Computed values

crystal, symmetry, system, method, remark, highest zone-center phonon frequency [cm⁻¹]
GaAsS4, I-4, at 3 gigapascals, DFT-r2SCAN, without LO-TO splitting, 418
Al4GaN4As, Imm2, -, DFT-PBEsol, without LO-TO splitting, 697
Ga2AlAs3, P3m1, under biaxial strain of +3.6% in the (0001) plane, DFT-r2SCAN, without LO-TO splitting, 370
cubic BaFeO3, Pm-3m, -, PET-OMat-S (machine-learned potential), without LO-TO splitting, 425
Zr2Zn2Sn, Cmmm, -, DFT-HSE06, without LO-TO splitting, 254
Ni2MoWGe4Si4, C222, -, DFT-PBEsol, without LO-TO splitting, 353
Zr3MoSi2Ge2, Pmm2, -, DFT-PBEsol, without LO-TO splitting, 361
VRuCu2, P4/mmm, -, DFT-r2SCAN, without LO-TO splitting, 265